Formula, System, Method, Remark, "Standard deviation over samples of the formation energy at the most stable site, charge +1 [eV]", "SD over samples of E_f at the most stable site (q = -1, hydride only at q = -1) [eV]"
interstitial hydrogen in low-density amorphous InGaZnO4 (4.75 g/cm³), "EF at the CBM, referenced to ½H2", r2SCAN, a learned potential made the glass; not checked against measurements, 0.17, 0.10